Simulation summary

| formula | space group | theory | energy of formation [eV per atom] |
|---|---|---|---|
| Cs5AuCl4 | I4/mmm | PET-OMat-S (machine-learned potential) | -1.8 |